First-principles data

gallium(III) telluride in Cc, monoclinic by r²SCAN+rVV10 => hole effective mass at 8° from the normal to the ab plane 0.17 mₑ, effective hole mass parallel to b 0.92 mₑ, hole mass 8° off the a-axis 2.3 mₑ [experiment: Ga2Te3 (α, cubic, F-43m): hole mass = 0.23 m_e]
MgO10P2V2 in C2, monoclinic by r²SCAN+U => effective hole mass parallel to b 3.9 mₑ, hole band mass in a direction inclined at 5° to [001] 5.0 mₑ, m_h* (5° from a*) 19 mₑ
Na3AcBi2S6 in C2/m by r²SCAN+rVV10 => effective hole mass parallel to b 0.78 mₑ, m_h* (5° from a*) 0.92 mₑ, hole band mass in a direction inclined at 5° to [001] 2.1 mₑ
BiCsTe3Zn in Cmcm, orthorhombic by r²SCAN+rVV10 => m*_h,a 0.34 mₑ, hole effective mass along c 0.58 mₑ, effective hole mass parallel to b 0.91 mₑ
ThS2Cl2 in C2/m by r²SCAN+rVV10 => m*_h (∥ [101]) 0.83 mₑ, hole mass along an axis tilted 2° from [10−1] 20 mₑ
BaO6Ru2 in P-31m, trigonal by DFT-r2SCAN => effective hole mass parallel to the ab plane 0.91 mₑ, hole effective mass along c 2.9 mₑ
AlFrTe2 in C2/c, monoclinic by r²SCAN+rVV10 => m*_h,a 0.86 mₑ, effective mass of holes along c* 0.90 mₑ, effective hole mass parallel to b 7.1 mₑ
Ca4BiSbS in Cmcm by r²SCAN+rVV10 => effective hole mass parallel to b 0.19 mₑ, hole effective mass along c 0.80 mₑ, m*_h,a 0.81 mₑ
zinc titanium nitride in Pna21, orthorhombic by DFT-r2SCAN => hole effective mass along c 0.72 mₑ, effective hole mass parallel to b 3.3 mₑ, m*_h,a 9.1 mₑ
C14H14CdN4S2 in P21/c, monoclinic by r²SCAN+rVV10 => hole mass along an axis tilted 18° from [101] 12 mₑ, hole mass along an axis tilted 4° from [10−1] 24 mₑ, effective hole mass parallel to b 25 mₑ
Al2F9In3 in R-3c, rhombohedral by DFT-r2SCAN => effective hole mass parallel to the ab plane 3.1 mₑ, hole effective mass along c 7.9 mₑ
C20H18Br2O4 in P-1, triclinic by r²SCAN+rVV10 => m_h* (2° from b) 1.7 mₑ, hole mass 13° off the a-axis 5.1 mₑ, hole effective mass at 11° from the normal to the ab plane 24 mₑ
Rb2SeSnTe2 in P-1, triclinic by r²SCAN+rVV10 => hole mass 2° off the a-axis 1.4 mₑ, hole effective mass at 10° from the normal to the ab plane 5.2 mₑ, effective mass of holes normal to the (010) plane 10 mₑ
CH4LiO3P in P21/c, monoclinic by r²SCAN+rVV10 => effective hole mass parallel to b 2.3 mₑ, hole effective mass along c 6.5 mₑ
CuNbN2 in R-3m by DFT-r2SCAN => effective hole mass parallel to the ab plane 0.26 mₑ, hole effective mass along c 0.59 mₑ
CuF3Hg in P-1, triclinic by DFT-r2SCAN => hole mass along an axis tilted 15° from [111] 8.7 mₑ, hole mass along an axis tilted 10° from [11−1] 31 mₑ